Crystal	Symmetry	System	Method	Average volume per atom [Å³ per atom]
Zr3Te2 (zirconium telluride)	I4/mmm, tetragonal	(001) plane strained biaxially by +3%	rev-vdW-DF2	26
Nb2MoCrN4	P-6m2	-	HSE06	10